Simulation summary

- single Si vacancy at the mixed Ca/Si-terminated CaSi(001) surface (CrB type), unreconstructed surface: r2SCAN (remark: this method missed its lab check on pure metals' adatoms; may not be converged with the cell's size; uses lower magnetic states in which it wasn't relaxed; this ideal face wouldn't be stable in equilibrium) hopping barrier along [100] 1.68 eV, migration energy barrier transverse to [100] 1.68 eV
- AlZr (space group Cmcm), aluminum atoms randomly occupying zirconium lattice sites, mean over directions with stationary atoms, defect-to-lattice-site ratio 6.2:100, or 12% of the zirconium positions: PBEsol + Kubo-Greenwood (remark: not checked against measurements) electrical resistivity in the T → 0 limit 140 micro-ohm cm, specific residual resistivity of the defects ρ0/c 22 μΩ cm per % of sites